Calculated properties

When Y–Si co-doped polar o-phase HfO2 (Pca2_1) with Y on 6.25% and Si on 3.12% of cation sites, compensated by vacancies on 1.56% of O sites (fully relaxed Hf29Y2SiO63 supercell, one special quasi-random structure) is calculated with HSE06 on r²SCAN+rVV10 geometries (remark: not checked against measurements), the calculated energy gap (counting any defect levels) is 5.59 eV.
When a C atom (in C2H5S; bonded to 3 H and C) of the adsorbed product of the step OH* + EtSH → SEt* + H2O on hydroxylated α-cristobalite SiO2(101) (single silanols, 4.9 OH/nm²) (areal coverage of 0.61 per square nanometer) is calculated with r²SCAN ΔSCF on r²SCAN+rVV10 geometries (remark: its lab check passed, but had no case like this; the product may have lower forms), the binding energy Eb of the carbon 1s level with respect to the vacuum level of the surface without adsorbates (calibrated to one measured line) is 290.42 eV.